DFT results

1. Pt7Mg3(100) [C2/m], 6.9 Å thick layer: r2SCAN meta-GGA E_vac − EF 4.10 eV
2. Ru2HfSi2(100) [I4/mmm], 6.1 Å thick layer: HSE06 hybrid DFT density of states within about 0.2 eV of the Fermi energy 0.391 states/eV per atom
3. Be2CdHgTe4 [I-4]: r2SCAN meta-GGA unit-cell edge length a 6.164 Å, c lattice constant 11.86 Å
4. germanium [P-3m1], substitutional Mo impurity (MoGe), substitution level 1/36: r2SCAN meta-GGA substitution energy 2.49 eV
5. AlGa2Zr [I-4m2]: MACE-MPA-0 (machine-learned potential) (remark: without LO-TO splitting) highest Γ-point phonon frequency 266 cm⁻¹
6. Nb2Ni7 [C2/m], (001) surface, 11.7 Å film: r2SCAN meta-GGA calculated energy band gap 0.00 eV
7. ZrSiC2 [Cm]: optPBE-vdW density of states within about 0.4 eV of the Fermi energy 0.099 states/eV per atom
8. MoTaS2Te2 [Pm]: r2SCAN+rVV10 ΔHf -0.73 eV/atom
9. SnMn2CaO6 [R3], Mg incorporated on the Mn sublattice (MgMn) (site 2 of 2), substitution level 1/8: DFT (PBEsol) substitution energy -2.79 eV
10. CdZnMg2SSe3 [Cm]: r2SCAN meta-GGA electron effective mass m* 0.17 m_e
11. CoTiSi [P-62m], Bi incorporated on the Co sublattice (BiCo), substitution level 1/9: DFT (PBEsol) density of states within about 0.4 eV of the Fermi energy 0.705 states/eV per atom
12. GaNbF6 [P312], neutral Ga self-interstitial (Ga(i)), supercell size: 24 atoms: r2SCAN meta-GGA cell spin magnetic moment 1 μB, largest local magnetic moment (spin contribution) 0.331 μB
13. Cd3Hg2S3Se2 [C2], (100) surface, 18.8 Å film: DFT (PBEsol) specific surface energy 0.54 J/m2
14. Ga9Ni2Sr [P6/mmm], In incorporated on the Ga sublattice (InGa) (2-fold site), substitution level 1/18: DFT (PBEsol) density of states within about 0.4 eV of the Fermi energy 0.352 states/eV per atom
15. Co2Fe(001) [C2/m], 4.0 Å thick layer: r2SCAN meta-GGA E_vac − EF 4.85 eV
16. Ir2TiCaGe [I-4m2]: mBEEF calculated energy band gap 0.00 eV